[r2SCAN meta-GGA] tetragonal Mg2ScAg3 [P4/mmm, No. 123]: electronic density of states near the Fermi level (within about 0.4 eV) = 0.461 states/eV per atom, highest zone-center phonon frequency of the computed cell = 244.6 cm⁻¹
[DFT (PBEsol)] Ag2InSn3 [Fmm2]: electronic density of states near the Fermi level (within about 0.4 eV) = 0.399 states/eV per atom
[OFR2] tetragonal Nb2RuZn [P4/mmm, No. 123]: electronic density of states near the Fermi level (within about 0.4 eV) = 0.767 states/eV per atom
[DFT (PBEsol)] TiMoGeC3 [P3m1], +1.6% biaxial strain in the (0001) plane: electronic density of states near the Fermi level (within about 0.4 eV) = 0.211 states/eV per atom, E_strained − E_unstrained = 7.171 meV atom⁻¹, average in-plane normal stress (+ tensile, − compressive) = 5.516 GPa
[TM] tetragonal Zr6CO5 [P4/mmm, No. 123]: electronic density of states near the Fermi level (within about 0.4 eV) = 0.336 states/eV per atom
[DFT (PBEsol)] InGaSb2 [P4/nmm]: electronic density of states near the Fermi level (within about 0.4 eV) = 0.386 states/eV per atom
[WC] TiMo2Ga9 [Fmmm]: electronic density of states near the Fermi level (within about 0.4 eV) = 0.418 states/eV per atom
[DFT-LDA] NaCl-type HgO: electronic density of states near the Fermi level (within about 0.4 eV) = 0.341 states/eV per atom, highest zone-center phonon frequency of the computed cell = 350.9 cm⁻¹